1. rhombohedral CaHgBr2 in R-3m, No. 166: RPA@r2SCAN energy of formation -1.76 eV per atom
2. ZrSn2Se6 in P-3m1: r2SCAN+D3(BJ) lowest optical phonon at the zone centre (negative if imaginary) 19.37 cm⁻¹